Simulation summary

crystal, space group, functional, result
GaMgLi2, F-43m, DFT-PBEsol, bulk modulus 36 GPa
CdLiBS3, Cc, r²SCAN+rVV10, energy of formation -0.85 eV per atom